{"compound": "CHNH2* → NH2* + CH* on Si-terminated PtSi(011) (b < a < c)", "method": "optB88-vdW//rev-vdW-DF2", "remark": "not checked against measurements; the surface itself rearranges", "surface reaction energy ΔE, each adsorbate in its own cell [eV]": -0.13}
{"compound": "AlN (aluminum nitride)", "space_group": "P63mc", "system": "slip by 1/3[1-100] on the (0001) plane, in the glide set, under 2% tensile biaxial strain in the plane", "method": "PBEsol on r²SCAN geometries", "remark": "not checked against measurements", "γ_us (normal relaxation only) [mJ/m²]": 2160, "generalised stacking fault energy at complete slip, with relaxation restricted to the normal direction [mJ/m²]": 257}
{"compound": "isolated slab with 6 metal-atom layers built from bulk P21/c Hf0.5Zr0.5O2 in the (001) orientation", "system": "Hf and Zr in alternate planes, with 2 × (O added as a peroxide) on each face per 27 Å² cell", "method": "r²SCAN+rVV10", "remark": "not checked against measurements", "surface energy σ (mean of both faces, relative to the crystal and free O2 at 0 K) [J m⁻²]": 2.19, "energy above the monoclinic bulk (space group P21/c), with O2 referenced to the free molecule at 0 K [meV per cation]": 607.9, "bulk energy of the parent phase with respect to monoclinic P21/c bulk [meV per cation]": 0.4, "energy to add oxygen from O2 to the adsorbate-free film as peroxide, per added atom (negative if downhill) [eV]": 0.225, "unsigned vacuum potential jump ΔV_vac between opposite faces [eV]": 0.03, "ionisation potential shift relative to the clean slab (measured from the bulk valence band maximum, averaged over the two faces) [eV]": 1.15}
{"compound": "atomic N on the Si-terminated C54-TiSi2(111) surface", "system": "axes a < b < c, 1.5 N atoms/nm², most stable site", "method": "BEEF-vdW on rescaled rev-vdW-DF2 geometries", "remark": "the same calculation in rev-vdW-DF2 missed its lab check on pure metals; the clean surface is partly reconstructed", "nitrogen adsorption energy ΔE_ads referenced to NH3(g) − 3/2 H2(g) (negative values are exothermic) [eV]": -0.26}
{"compound": "wurtzite CdS", "space_group": "P63mc", "system": "interstitial Cr", "method": "HSE06", "remark": "a lower state may be missing; less sure for a partly filled d or f shell; this method missed its lab check", "double donor level (2+/+) above E_v [eV]": 1.23, "double donor level (2+/+) below E_c [eV]": 1.00}
{"compound": "the gas-phase dissociative ionization e⁻ + SnCl3(OiPr) → SnCl2(OiPr)⁺ + Cl + 2 e⁻", "method": "B2GP-PLYP-D3(BJ)//ωB97X-D3(BJ)", "remark": "not checked against measurements", "thermochemical reaction threshold ΔE(0 K) [eV]": 11.59}
{"compound": "tetragonal (P42/nmc) ZrO2 with Sb on 18.8% of the cation sites and compensating vacancies on 4.69% of the O sites", "system": "stress-free, one quasi-random Zr26Sb6O61 cell", "method": "r²SCAN+rVV10", "remark": "not checked against measurements; the tetragonal cell is distorted, and is tetragonal only on average", "Hill bulk modulus, B_H [GPa]": 163, "Hill-averaged shear modulus [GPa]": 64}
{"compound": "La,Ta co-doped antipolar orthorhombic Pbca HfO2 with 6.25% La and 6.25% Ta on the cation sites", "system": "stress-free, one quasi-random Hf28La2Ta2O64 cell", "method": "r²SCAN+rVV10", "ECN(La)": 6.9, "average bond length of La [angstrom]": 2.370, "ECN(Hf)": 6.8, "average bond length of Hf [angstrom]": 2.136, "ECN(Ta)": 6.8, "average bond length of Ta [angstrom]": 2.053}